First-principles data

* low-density a-InGaZnO4 (ρ = 5.53 g/cm³), In atom (bonded to 5 O; 3.76 Å from the defect) at an O vacancy holding two H (charge 0; as two H on metals; the missing O was bonded to 4 In; nearest metals In at 2.1 Å, In at 2.3 Å, In at 2.3 Å, In at 2.5 Å and Zn at 3.5 Å): LAK on r²SCAN geometries (remark: such values missed their lab check, which had only other elements; a learned potential made the glass; the structure isn't a minimum in HSE06) ¹¹⁵In C_Q 159 MHz